{"formula": "Si(001)-2×1 surface without adsorbates", "case": "band of the rock of SiH3 bonded to Ge (2 modes per cell) at the reacting site after the step SiH4(g) → SiH3* + H* (at neighbouring atoms of two dimers in one row (bare Ge and bare Ge)), 2.4 nm² cell", "xc": "rev-vdW-DF2", "remark": "not checked against measurements; the product may have lower forms", "out-of-plane IR intensity per cell [km/mol]": 0.8}
{"formula": "amorphous SiO2 surface carrying 4.1 × 10¹⁴ OH/cm²", "case": "band of the Si-O stretch of OH bonded to Si (mixed with the bend of OH bonded to Si; motion of the slab's own bonds; the higher in wavenumber of 2 such; one mode per cell) at the reacting site after the step O-H* + O-HfCl3* → (O)2HfCl2* + HCl (earlier: HfCl4 binds at O-H and loses Cl as HCl), 1.5 nm² cell", "xc": "DFT-PBEsol", "remark": "not checked against measurements; one small patch, and a learned potential made the glass; the product may have lower forms; rough, from few k-points", "in-plane IR intensity per cell (x + y) [km/mol]": 420}